Simulation summary

When the aqueous equilibrium [Zn(H2O)6]²⁺ + NCS⁻ ⇌ [Zn(NCS)(H2O)5]⁺ + H2O (ligand, in any protonation state: thiocyanate) is calculated with r2SCAN-D4/SMD//B3LYP-D4 with 12 explicit outer waters (remark: the same calculation in ωB97M-V/SMD missed its lab check; the method's mean absolute error on like measurements is 1.9 log units), the log10 of the association constant at 25 °C is 3.1.

When the aqueous equilibrium [In(H2O)6]³⁺ + C7H4O3²⁻ ⇌ [In(C7H5O3)(OH)(H2O)4]⁺ + H2O (ligand, in any protonation state: salicylate) is calculated with ωB97M-V/SMD//B3LYP-D4 with no outer waters (remark: this method missed its lab check; the method's mean absolute error on like measurements is 8.1 log units), the log10 of the association constant at 25 °C is 29.7 and the standard molar Gibbs energy of reaction at 25 °C is -169.7 kJ mol⁻¹.

When the reaction [Ni(H2O)6]²⁺ + H2PO4⁻ ⇌ [Ni(H2PO4)(H2O)5]⁺ + H2O in aqueous solution (ligand, in any protonation state: phosphate) is calculated with PBE0-D3(BJ)/SMD//B3LYP-D4 with 12 explicit outer waters (remark: the same calculation in ωB97M-V/SMD missed its lab check; the method's mean absolute error on like measurements is 2.2 log units), the log10 of the association constant at 25 °C is 3.2.

When the complexation equilibrium [InCl4(H2O)2]⁻(aq) + Cl⁻(aq) ⇌ [InCl5(H2O)]²⁻(aq) + H2O is calculated with LC-ωPBE-D3(BJ)/SMD//B3LYP-D4 with no outer waters (remark: the same calculation in ωB97M-V/SMD missed its lab check; the method's mean absolute error on like measurements is 8.8 log units), the log10 of the association constant at 25 °C is 2.3.

When the reaction of [Sn(H2O)5]²⁺ with C2H3O2⁻ in water to give [Sn(C2H4O2)(OH)(H2O)2]⁺ and 2 H2O (ligand, in any protonation state: acetate) is calculated with r2SCAN-D4/SMD//B3LYP-D4 with no outer waters (remark: the same calculation in ωB97M-V/SMD missed its lab check; the method's mean absolute error on like measurements is 8.8 log units), the log10 of the association constant at 25 °C is 11.1.

When the reaction [Al(C2H3O2)(H2O)5]²⁺ + C2H3O2⁻ ⇌ [Al(C2H3O2)2(H2O)4]⁺ + H2O in aqueous solution (ligand, in any protonation state: acetate) is calculated with LC-ωPBE-D3(BJ)/SMD//B3LYP-D4 with no outer waters (remark: the same calculation in ωB97M-V/SMD missed its lab check; the method's mean absolute error on like measurements is 8.8 log units), the log10 of the association constant at 25 °C is 10.6.

We ran ωB97M-V/SMD//B3LYP-D4 with no outer waters on the aqueous equilibrium [Pt(NH3)(H2O)3]²⁺ + NH3 ⇌ [Pt(NH3)2(H2O)2]²⁺ + H2O (remark: this method missed its lab check; the method's mean absolute error on like measurements is 8.1 log units) and found that its log10 of the association constant at 25 °C is 15.3 and its standard molar Gibbs energy of reaction at 25 °C is -87.6 kJ mol⁻¹.

We ran PBE0-D3(BJ)/SMD//B3LYP-D4 with no outer waters on the aqueous equilibrium [Ir(NH3)(H2O)5]³⁺ + NH3 ⇌ [Ir(NH3)2(H2O)4]³⁺ + H2O (remark: the same calculation in ωB97M-V/SMD missed its lab check; the method's mean absolute error on like measurements is 8.8 log units) and found that its log10 of the association constant at 25 °C is 16.0.

We ran PBE0-D3(BJ)/SMD//B3LYP-D4 with no outer waters on the reaction [Pt(H2O)4]²⁺ + C2H7NO ⇌ [Pt(C2H7NO)(H2O)2]²⁺ + 2 H2O in aqueous solution (ligand, in any protonation state: ethanolamine) (remark: the same calculation in ωB97M-V/SMD missed its lab check; the method's mean absolute error on like measurements is 8.8 log units) and found that its log10 of the association constant at 25 °C is 19.7.

We ran r2SCAN-D4/SMD//B3LYP-D4 with no outer waters on the reaction of [Ru(H2O)6]²⁺ with C2H4NO2⁻ in water to give [Ru(C2H4NO2)(H2O)4]⁺ and 2 H2O (ligand, in any protonation state: glycinate) (remark: the same calculation in ωB97M-V/SMD missed its lab check; the method's mean absolute error on like measurements is 8.8 log units) and found that its log10 of the association constant at 25 °C is 20.7.

When the aqueous equilibrium [Ga(H2O)6]³⁺ + SO3²⁻ ⇌ [Ga(SO3)(H2O)5]⁺ + H2O (ligand, in any protonation state: sulfite) is calculated with DLPNO-CCSD(T)/CBS//B3LYP-D4 plus ωB97M-V/SMD solvation with no outer waters (remark: the same calculation in ωB97M-V/SMD missed its lab check; the method's mean absolute error on like measurements is 9.5 log units), the log10 of the association constant at 25 °C is 28.0.

We ran ωB97M-V/SMD//B3LYP-D4 with no outer waters on [Au(H2O)4]³⁺(aq) + CH2N5⁻(aq) ⇌ [Au(CH3N5)(OH)(H2O)2]²⁺(aq) + H2O (ligand, in any protonation state: 5-aminotetrazolate) (remark: this method missed its lab check; the method's mean absolute error on like measurements is 8.1 log units) and found that its log10 of the association constant at 25 °C is 38.3 and its standard molar Gibbs energy of reaction at 25 °C is -218.8 kJ mol⁻¹.

We ran ωB97M-V/SMD//B3LYP-D4 with 12 explicit outer waters on the complex formation equilibrium [Y(H2O)8]³⁺ + C6H4O2²⁻ ⇄ [Y(C6H4O2)(H2O)6]⁺ + 2 H2O in aqueous medium (ligand, in any protonation state: catecholate) (remark: this method missed its lab check; the method's mean absolute error on like measurements is 1.8 log units) and found that its log10 of the association constant at 25 °C is 17.3 and its standard molar Gibbs energy of reaction at 25 °C is -98.6 kJ mol⁻¹.

When the reaction [Zn(H2O)6]²⁺ + C2H3O2⁻ ⇌ [Zn(C2H3O2)(H2O)5]⁺ + H2O in aqueous solution (ligand, in any protonation state: acetate) is calculated with ωB97M-V/SMD//B3LYP-D4 with 12 explicit outer waters plus a DLPNO-CCSD(T) correction found without them (remark: the same calculation in ωB97M-V/SMD missed its lab check; the method's mean absolute error on like measurements is 2.3 log units), the log10 of the association constant at 25 °C is 2.9.

When the reaction of [Ni(H2O)6]²⁺ with C6H5O3⁻ in water to give [Ni(C6H5O3)(H2O)4]⁺ and 2 H2O (ligand, in any protonation state: maltolate) is calculated with r2SCAN-D4/SMD//B3LYP-D4 with no outer waters (remark: the same calculation in ωB97M-V/SMD missed its lab check; the method's mean absolute error on like measurements is 8.8 log units), the log10 of the association constant at 25 °C is 16.2.

When the aqueous equilibrium [Zn(H2O)6]²⁺ + C7H5N2⁻ ⇌ [Zn(C7H6N2)(OH)(H2O)2]⁺ + 3 H2O (ligand, in any protonation state: benzimidazole) is calculated with r2SCAN-D4/SMD//B3LYP-D4 with no outer waters (remark: the same calculation in ωB97M-V/SMD missed its lab check; the method's mean absolute error on like measurements is 8.8 log units), the log10 of the association constant at 25 °C is 10.6.